Relaxed structures from a DFT study of SiH2I adsorbed on Si-terminated IrSi(011) (axes b < a < c) precovered with 8.3 I per nm²

They can include metastable forms and reference structures, such as a clean host or a free molecule. Learned potentials proposed many of the starting structures, and made any amorphous part.

A slab (H2I14Ir48Si49), relaxed in rev-vdW-DF2 with the first 48 atoms held:
113
Lattice="13.176 0 0 -5.5698 11.9409 0 0 0 25" pbc="T T F"
Si 6.923 2.416 6
Si -0.296 2.818 6
Si 2.237 5.401 6
Si 8.194 5.803 6
Si -2.449 8.386 6
Si 3.507 8.788 6
Si 6.04 11.371 6
Si -1.179 11.774 6
Ir 0.398 0.6 6.788
Ir 4.62 2.107 6.788
Ir 8.888 3.585 6.788
Ir -0.066 5.092 6.788
Ir 4.201 6.571 6.788
Ir 8.423 8.078 6.788
Ir -0.485 9.556 6.788
Ir 3.737 11.063 6.788
Ir 6.696 0.194 7.05
Ir 10.963 1.672 7.05
Ir 2.009 3.179 7.05
Ir 6.277 4.657 7.05
Ir -2.677 6.164 7.05
Ir 1.59 7.643 7.05
Ir 5.812 9.15 7.05
Ir -3.096 10.628 7.05
Si 2.703 0.961 7.837
Si 8.66 1.364 7.837
Si 11.193 3.947 7.837
Si 3.973 4.349 7.837
Si 6.506 6.932 7.837
Si -0.713 7.334 7.837
Si 1.82 9.917 7.837
Si 7.777 10.319 7.837
Si 12.434 0.724 8.916
Si 5.215 1.126 8.916
Si 7.747 3.709 8.916
Si 0.528 4.111 8.916
Si 3.061 6.694 8.916
Si 9.018 7.096 8.916
Si -1.625 9.68 8.916
Si 4.331 10.082 8.916
Ir 10.131 0.415 9.704
Ir 1.222 1.894 9.704
Ir 5.444 3.401 9.704
Ir 9.712 4.879 9.704
Ir 0.758 6.386 9.704
Ir 5.025 7.864 9.704
Ir -3.929 9.371 9.704
Ir 0.339 10.849 9.704
Ir -1.383 2.964 9.941
Ir 2.848 4.504 9.902
Ir 3.345 0.012 10.037
Ir 7.534 1.53 10.012
Ir 7.114 5.982 10.032
Ir -1.845 7.488 10.003
Ir 2.44 8.964 10.002
Ir 6.656 10.484 10.029
Si 3.493 2.329 10.702
Si 9.533 2.664 10.728
Si -1.192 5.26 10.705
Si 0.154 8.624 10.726
Si 2.612 11.259 10.733
Si -4.499 11.614 10.723
Si 4.793 5.645 10.802
Si 7.301 8.273 10.756
Si 0.102 2.039 11.838
Si 6.039 2.453 11.835
Si 8.581 5.038 11.839
Si 1.412 5.413 11.824
Si 3.936 7.985 11.833
Si -3.318 8.436 11.847
Si -0.763 10.96 11.844
Si 5.149 11.387 11.835
Ir 2.105 3.196 12.493
Ir 10.96 1.732 12.6
Ir 6.747 0.217 12.65
Ir 4.109 1.231 12.728
Ir -0.553 4.239 12.678
Ir 6.259 4.706 12.691
Ir -2.624 6.197 12.662
Ir 1.646 7.691 12.668
Ir 5.857 9.171 12.661
Ir -3.089 10.681 12.677
Ir 7.443 11.713 12.727
Ir 8.354 2.787 12.783
Ir 7.918 7.263 12.812
Ir -0.97 8.735 12.83
Ir 3.224 10.226 12.777
Ir 3.675 5.795 12.984
Si -0.324 6.472 13.47
Si 8.958 0.601 13.642
Si 1.845 1.024 13.6
Si 4.212 3.529 13.631
Si 10.394 3.901 13.6
Si 8.081 9.568 13.648
Si 5.695 6.894 13.729
Si 1.008 9.858 13.678
H 3.037 5.376 14.543
Si 2.372 6.922 14.74
I 12.004 0.915 14.94
I 5.427 0.677 14.986
I 7.227 3.728 15.018
I 9.313 6.638 15.034
I 4.584 9.636 15.004
I -2.151 9.721 15.03
H 3.129 7.371 15.923
I 0.4 5.771 15.973
I 1.924 0.971 16.235
I 8.746 0.66 16.277
I 4.001 3.659 16.297
I 10.683 3.81 16.257
I 1.071 9.537 16.31
I 7.875 9.686 16.308
I 5.862 6.71 16.382

A slab (H2I14Ir48Si49), relaxed in rev-vdW-DF2 with the first 48 atoms held:
113
Lattice="13.176 0 0 -5.5698 11.9409 0 0 0 25" pbc="T T F"
Si 6.923 2.416 6
Si -0.296 2.818 6
Si 2.237 5.401 6
Si 8.194 5.803 6
Si -2.449 8.386 6
Si 3.507 8.788 6
Si 6.04 11.371 6
Si -1.179 11.774 6
Ir 0.398 0.6 6.788
Ir 4.62 2.107 6.788
Ir 8.888 3.585 6.788
Ir -0.066 5.092 6.788
Ir 4.201 6.571 6.788
Ir 8.423 8.078 6.788
Ir -0.485 9.556 6.788
Ir 3.737 11.063 6.788
Ir 6.696 0.194 7.05
Ir 10.963 1.672 7.05
Ir 2.009 3.179 7.05
Ir 6.277 4.657 7.05
Ir -2.677 6.164 7.05
Ir 1.59 7.643 7.05
Ir 5.812 9.15 7.05
Ir -3.096 10.628 7.05
Si 2.703 0.961 7.837
Si 8.66 1.364 7.837
Si 11.193 3.947 7.837
Si 3.973 4.349 7.837
Si 6.506 6.932 7.837
Si -0.713 7.334 7.837
Si 1.82 9.917 7.837
Si 7.777 10.319 7.837
Si 12.434 0.724 8.916
Si 5.215 1.126 8.916
Si 7.747 3.709 8.916
Si 0.528 4.111 8.916
Si 3.061 6.694 8.916
Si 9.018 7.096 8.916
Si -1.625 9.68 8.916
Si 4.331 10.082 8.916
Ir 10.131 0.415 9.704
Ir 1.222 1.894 9.704
Ir 5.444 3.401 9.704
Ir 9.712 4.879 9.704
Ir 0.758 6.386 9.704
Ir 5.025 7.864 9.704
Ir -3.929 9.371 9.704
Ir 0.339 10.849 9.704
Ir 7.527 1.524 9.903
Ir -1.387 2.978 9.931
Ir -1.854 7.46 9.936
Ir -2.253 11.935 9.919
Ir 2.864 4.526 10.028
Ir 7.131 5.983 9.999
Ir 6.651 10.492 10.01
Ir 2.433 8.948 10.079
Si 9.496 2.654 10.72
Si 7.312 8.289 10.715
Si 0.126 8.61 10.75
Si 2.593 11.276 10.719
Si -4.486 11.589 10.716
Si 3.512 2.278 10.768
Si -1.159 5.253 10.757
Si 4.864 5.634 10.762
Si 0.065 2.112 11.766
Si 6.012 2.428 11.845
Si 8.595 5 11.835
Si -3.289 8.476 11.849
Si 5.116 11.362 11.828
Si 1.386 5.527 11.876
Si 3.911 7.973 11.867
Si -0.801 11.056 11.858
Ir 6.781 0.24 12.49
Ir 10.97 1.722 12.514
Ir -2.612 6.225 12.549
Ir 2.039 3.276 12.624
Ir 6.298 4.693 12.594
Ir 5.874 9.157 12.632
Ir -3.08 10.735 12.647
Ir 7.927 7.23 12.727
Ir 7.429 11.721 12.719
Ir 4.118 1.349 12.829
Ir 8.398 2.77 12.837
Ir -1.016 8.798 12.756
Ir 3.214 10.222 12.805
Ir -0.568 4.327 12.875
Ir 3.706 5.76 12.941
Ir 1.621 7.753 12.907
Si 1.738 1.016 13.408
Si 8.153 9.568 13.617
Si 0.84 10.078 13.615
Si 8.82 0.558 13.715
Si 10.382 3.868 13.665
Si -0.434 6.602 13.672
Si 5.739 6.853 13.704
Si 4.256 3.54 13.781
H 1.738 8.019 14.531
I 11.696 0.553 14.903
Si 2.546 6.403 14.859
I 9.26 6.581 14.907
I 0.706 3.207 15.025
I 7.048 3.489 14.979
I 4.513 9.397 14.982
I 3.245 0.024 15.227
H 1.459 5.488 15.251
I 0.453 10.164 16.117
I -0.775 6.771 16.215
I 8.187 9.777 16.201
I 10.503 3.647 16.31
I 6.164 6.648 16.297
I 8.584 0.554 16.357
I 3.939 3.46 16.423
I 2.771 7.263 17.251

A slab (H2I14Ir48Si49), relaxed in rev-vdW-DF2 with the first 48 atoms held:
113
Lattice="13.176 0 0 -5.5698 11.9409 0 0 0 25" pbc="T T F"
Si 6.923 2.416 6
Si -0.296 2.818 6
Si 2.237 5.401 6
Si 8.194 5.803 6
Si -2.449 8.386 6
Si 3.507 8.788 6
Si 6.04 11.371 6
Si -1.179 11.774 6
Ir 0.398 0.6 6.788
Ir 4.62 2.107 6.788
Ir 8.888 3.585 6.788
Ir -0.066 5.092 6.788
Ir 4.201 6.571 6.788
Ir 8.423 8.078 6.788
Ir -0.485 9.556 6.788
Ir 3.737 11.063 6.788
Ir 6.696 0.194 7.05
Ir 10.963 1.672 7.05
Ir 2.009 3.179 7.05
Ir 6.277 4.657 7.05
Ir -2.677 6.164 7.05
Ir 1.59 7.643 7.05
Ir 5.812 9.15 7.05
Ir -3.096 10.628 7.05
Si 2.703 0.961 7.837
Si 8.66 1.364 7.837
Si 11.193 3.947 7.837
Si 3.973 4.349 7.837
Si 6.506 6.932 7.837
Si -0.713 7.334 7.837
Si 1.82 9.917 7.837
Si 7.777 10.319 7.837
Si 12.434 0.724 8.916
Si 5.215 1.126 8.916
Si 7.747 3.709 8.916
Si 0.528 4.111 8.916
Si 3.061 6.694 8.916
Si 9.018 7.096 8.916
Si -1.625 9.68 8.916
Si 4.331 10.082 8.916
Ir 10.131 0.415 9.704
Ir 1.222 1.894 9.704
Ir 5.444 3.401 9.704
Ir 9.712 4.879 9.704
Ir 0.758 6.386 9.704
Ir 5.025 7.864 9.704
Ir -3.929 9.371 9.704
Ir 0.339 10.849 9.704
Ir 11.783 2.961 9.945
Ir 2.858 4.514 9.914
Ir 3.342 0.016 10.035
Ir 7.532 1.506 9.952
Ir 7.122 5.991 9.985
Ir -1.843 7.492 10.018
Ir 2.443 8.96 9.963
Ir 6.658 10.487 10.029
Si 3.475 2.33 10.699
Si -1.189 5.258 10.72
Si 0.164 8.626 10.715
Si 2.623 11.245 10.722
Si -4.503 11.615 10.73
Si 9.499 2.66 10.765
Si 4.788 5.662 10.797
Si 7.303 8.27 10.755
Si 0.11 2.053 11.843
Si 6.097 2.448 11.786
Si 8.63 5.069 11.837
Si -3.322 8.45 11.849
Si -0.772 10.954 11.833
Si 5.141 11.407 11.84
Si 1.432 5.407 11.868
Si 3.928 7.952 11.866
Ir 2.119 3.211 12.534
Ir 6.295 4.78 12.533
Ir 6.755 0.235 12.583
Ir 10.951 1.751 12.616
Ir 1.644 7.682 12.572
Ir 5.845 9.183 12.643
Ir 4.134 1.242 12.725
Ir -0.557 4.233 12.692
Ir -2.598 6.221 12.684
Ir -3.088 10.7 12.676
Ir 7.43 11.721 12.733
Ir 7.931 7.304 12.829
Ir -0.978 8.739 12.823
Ir 3.215 10.246 12.792
Ir 8.353 2.835 12.851
Ir 3.696 5.767 13.114
Si 4.334 3.539 13.407
Si -0.274 6.482 13.495
Si 8.941 0.614 13.648
Si 1.855 1.013 13.588
Si 10.378 3.918 13.649
Si 5.701 6.927 13.731
Si 8.07 9.59 13.679
Si 1.005 9.841 13.681
H 1.943 7.701 14.136
I 5.397 0.521 14.96
I 11.957 0.87 14.953
I 6.833 3.687 14.982
I 9.257 6.532 15.034
I 4.516 9.529 15
I -2.207 9.637 15.021
Si 3.035 5.871 15.415
I 0.395 5.635 15.869
I 2.04 1.33 16.107
H 3.011 7.205 16.071
I 8.679 0.608 16.259
I 10.559 3.747 16.29
I 1.074 9.384 16.288
I 7.889 9.839 16.311
I 5.979 6.759 16.366
I 3.422 4.44 17.514

A slab (H2I14Ir48Si49), relaxed in rev-vdW-DF2 with the first 48 atoms held:
113
Lattice="13.176 0 0 -5.5698 11.9409 0 0 0 25" pbc="T T F"
Si 6.923 2.416 6
Si -0.296 2.818 6
Si 2.237 5.401 6
Si 8.194 5.803 6
Si -2.449 8.386 6
Si 3.507 8.788 6
Si 6.04 11.371 6
Si -1.179 11.774 6
Ir 0.398 0.6 6.788
Ir 4.62 2.107 6.788
Ir 8.888 3.585 6.788
Ir -0.066 5.092 6.788
Ir 4.201 6.571 6.788
Ir 8.423 8.078 6.788
Ir -0.485 9.556 6.788
Ir 3.737 11.063 6.788
Ir 6.696 0.194 7.05
Ir 10.963 1.672 7.05
Ir 2.009 3.179 7.05
Ir 6.277 4.657 7.05
Ir -2.677 6.164 7.05
Ir 1.59 7.643 7.05
Ir 5.812 9.15 7.05
Ir -3.096 10.628 7.05
Si 2.703 0.961 7.837
Si 8.66 1.364 7.837
Si 11.193 3.947 7.837
Si 3.973 4.349 7.837
Si 6.506 6.932 7.837
Si -0.713 7.334 7.837
Si 1.82 9.917 7.837
Si 7.777 10.319 7.837
Si 12.434 0.724 8.916
Si 5.215 1.126 8.916
Si 7.747 3.709 8.916
Si 0.528 4.111 8.916
Si 3.061 6.694 8.916
Si 9.018 7.096 8.916
Si -1.625 9.68 8.916
Si 4.331 10.082 8.916
Ir 10.131 0.415 9.704
Ir 1.222 1.894 9.704
Ir 5.444 3.401 9.704
Ir 9.712 4.879 9.704
Ir 0.758 6.386 9.704
Ir 5.025 7.864 9.704
Ir -3.929 9.371 9.704
Ir 0.339 10.849 9.704
Ir 3.322 0.003 9.97
Ir 7.527 1.524 10.014
Ir -1.364 2.989 9.979
Ir 2.844 4.508 10.021
Ir 7.136 5.979 10.029
Ir -1.822 7.494 10.035
Ir 2.45 8.97 9.992
Ir 6.639 10.485 10.01
Si 3.496 2.291 10.736
Si 9.541 2.655 10.726
Si 4.859 5.628 10.742
Si 7.295 8.286 10.713
Si 0.192 8.624 10.714
Si -4.526 11.624 10.67
Si -1.197 5.271 10.765
Si 2.596 11.261 10.764
Si 0.086 2.046 11.819
Si 6.013 2.417 11.848
Si 1.346 5.415 11.838
Si 3.903 7.99 11.833
Si -3.354 8.363 11.828
Si -0.787 10.968 11.794
Si 5.132 11.393 11.826
Si 8.612 4.983 11.854
Ir 10.964 1.727 12.599
Ir 6.272 4.673 12.647
Ir 1.598 7.697 12.603
Ir 5.844 9.156 12.619
Ir -3.1 10.625 12.601
Ir 6.69 0.173 12.687
Ir 2.022 3.184 12.656
Ir -2.647 6.179 12.728
Ir 7.884 7.181 12.707
Ir 7.451 11.694 12.704
Ir 4.07 1.274 12.798
Ir 8.325 2.72 12.768
Ir -0.574 4.298 12.832
Ir 3.666 5.734 12.79
Ir -1.054 8.707 12.795
Ir 3.23 10.263 12.814
Si 1.824 0.849 13.619
Si 10.349 3.876 13.644
Si 8.095 9.529 13.612
Si 8.927 0.578 13.677
Si 4.257 3.545 13.673
Si -0.433 6.552 13.705
Si 5.687 6.849 13.652
Si 0.99 9.803 13.653
Si -1.956 10.013 14.539
I 11.864 0.676 14.941
I 5.128 0.307 15.047
I 0.742 3.538 15.041
I 7.165 3.63 14.992
I 2.493 6.653 14.992
I 9.275 6.864 15.006
I 4.605 9.563 15.013
H 8.079 9.563 15.108
H -2.169 9.547 15.937
I 1.851 0.306 16.264
I 8.662 0.6 16.319
I 4.004 3.558 16.318
I 10.453 3.702 16.282
I -0.682 6.594 16.348
I 5.988 6.808 16.319
I 1.145 9.584 16.341

A slab (I13Ir48Si48), relaxed in rev-vdW-DF2 with the first 48 atoms held:
109
Lattice="13.176 0 0 -5.5698 11.9409 0 0 0 25" pbc="T T F"
Si 6.923 2.416 6
Si -0.296 2.818 6
Si 2.237 5.401 6
Si 8.194 5.803 6
Si -2.449 8.386 6
Si 3.507 8.788 6
Si 6.04 11.371 6
Si -1.179 11.774 6
Ir 0.398 0.6 6.788
Ir 4.62 2.107 6.788
Ir 8.888 3.585 6.788
Ir -0.066 5.092 6.788
Ir 4.201 6.571 6.788
Ir 8.423 8.078 6.788
Ir -0.485 9.556 6.788
Ir 3.737 11.063 6.788
Ir 6.696 0.194 7.05
Ir 10.963 1.672 7.05
Ir 2.009 3.179 7.05
Ir 6.277 4.657 7.05
Ir -2.677 6.164 7.05
Ir 1.59 7.643 7.05
Ir 5.812 9.15 7.05
Ir -3.096 10.628 7.05
Si 2.703 0.961 7.837
Si 8.66 1.364 7.837
Si 11.193 3.947 7.837
Si 3.973 4.349 7.837
Si 6.506 6.932 7.837
Si -0.713 7.334 7.837
Si 1.82 9.917 7.837
Si 7.777 10.319 7.837
Si 12.434 0.724 8.916
Si 5.215 1.126 8.916
Si 7.747 3.709 8.916
Si 0.528 4.111 8.916
Si 3.061 6.694 8.916
Si 9.018 7.096 8.916
Si -1.625 9.68 8.916
Si 4.331 10.082 8.916
Ir 10.131 0.415 9.704
Ir 1.222 1.894 9.704
Ir 5.444 3.401 9.704
Ir 9.712 4.879 9.704
Ir 0.758 6.386 9.704
Ir 5.025 7.864 9.704
Ir -3.929 9.371 9.704
Ir 0.339 10.849 9.704
Ir 7.534 1.495 9.904
Ir 2.838 4.477 9.92
Ir 2.441 8.955 9.895
Ir 3.336 0.016 10.011
Ir 11.788 2.97 9.956
Ir 7.123 5.987 9.983
Ir -1.84 7.498 10.018
Ir 6.659 10.482 10.026
Si -1.184 5.257 10.745
Si 0.172 8.637 10.707
Si 2.646 11.214 10.748
Si -4.503 11.624 10.747
Si 3.478 2.309 10.767
Si 9.487 2.656 10.796
Si 4.813 5.651 10.773
Si 7.292 8.264 10.797
Si 6.168 2.497 11.769
Si 8.664 5.105 11.838
Si 1.462 5.418 11.823
Si -0.751 10.993 11.844
Si 0.165 2.104 11.865
Si 3.927 8.011 11.853
Si -3.333 8.476 11.855
Si 5.158 11.429 11.853
Ir 1.61 7.725 12.44
Ir 6.784 0.322 12.457
Ir 11 1.774 12.605
Ir 6.367 4.789 12.586
Ir 2.111 3.263 12.712
Ir -2.589 6.271 12.668
Ir 5.829 9.225 12.667
Ir -3.07 10.727 12.668
Ir 4.168 1.309 12.807
Ir -0.522 4.31 12.77
Ir -0.965 8.792 12.831
Ir 7.482 11.755 12.782
Ir 3.737 5.816 12.861
Ir 7.918 7.346 12.91
Ir 3.185 10.324 12.914
Ir 8.446 2.883 12.954
Si 4.455 3.562 13.448
Si -0.213 6.553 13.413
Si 8.943 0.65 13.706
Si 1.898 1.015 13.678
Si 10.439 3.983 13.693
Si 8.065 9.609 13.737
Si 5.655 6.919 13.761
Si 1.094 9.577 13.874
I 5.568 0.306 14.912
I 11.893 0.757 14.965
I 6.869 3.621 15.048
I 4.457 9.457 15.047
I -2.236 9.598 15.024
I 9.232 6.435 15.06
I 2.604 4.61 15.204
I 2.065 1.117 16.241
I -1.741 4.038 16.151
I 8.75 0.73 16.37
I 5.638 6.563 16.405
I 1.094 8.833 16.37
I 7.809 9.688 16.354
